Calculated properties

ZnCdGePbAs4 in C2 | AM05 (remark: doubtful: it includes the strain energy of another functional's geometry) | mixing enthalpy with respect to I-42m Zn2GePbAs4 and I-42m Cd2GePbAs4 0.972 meV/atom